Calculated properties

[r2SCAN+rVV10] rock-salt MgO with 1 Li for Mg and 1 F for O in 16 formula units, lowest arrangement found, stress-free, space group I4mm (remark: not checked against measurements): effective coordination number (ECoN) of Li = 5.7, maximum displacement of lithium atoms from their ideal sites = 0.14 Å, maximum displacement of oxygen atoms from their ideal sites = 0.04 Å, maximum displacement of fluorine atoms from their ideal sites = 0.05 Å